First-principles data

With DFT (LDA), we obtain for W2S3Se (P3m1, no. 156) (+3% axial strain in the [11-20] direction) a total energy per atom referenced to zero strain of 10.78 meV per atom and a stress along the uniaxial loading direction (positive for tension) of 6.269 GPa. Calculations on SnSi3C4 (P3m1) (-3% biaxial strain in the (0001) plane) with DFT-PBEsol yield a total energy per atom referenced to zero strain of 34.28 meV per atom and an average in-plane stress (σxx + σyy)/2 (tensile > 0) of -16.61 GPa.